| formula | symmetry | case | functional | mean distance to the nearest neighbour [Å] | distance between the film's outermost nuclei [Å] | shortest distance between two atoms [Å] |
|---|---|---|---|---|---|---|
| (110) monoclinic TaAsP surface | C2/m, #12 | 12.3 Å film | r2SCAN | 2.536 | 11.40 | 2.371 |